DFT results

Mg3O4V (P2/c, no. 13) was studied in r²SCAN+U, where its Λ50 (r2SCAN+U phonon BTE, 300 K) equals 43.8 nm and its relative weight of four-phonon processes in the scattering of heat-conducting phonons at 300 K (r2SCAN+U Boltzmann transport) equals 5.6 %.